Computed values

Q: What does r²SCAN give for AgBF4 (space group Pnma)?
A: The elastic stiffness constant C44 is 6.6 GPa, the elastic stiffness constant C55 is 15.9 GPa and the elastic stiffness constant C66 is 13.7 GPa.